Simulation summary

crystal; symmetry; system; method; remark; result
ZnGaInO4; No. 10; Na_{i} diffusion, with its cations ordered, path: the lowest for long-range travel along one line, charge +1; HSE06; not checked against measurements; migration barrier 0.70 eV
alpha-quartz SiO2; P3221; interstitial H, net spin 1 μB at charge 0 and 0 μB at charge -1; DD-r2SCAN + one-dimensional multiphonon theory with HSE06 coupling; "one charge is never the lowest (negative U); near or past the s-wave limit, so it only shows fast capture; depends on where the coupling is taken; such values missed their lab check badly, and real capture can be far faster"; direct multiphonon capture cross-section at 300 K (electron capture at charge 0) 8.8e-17 cm²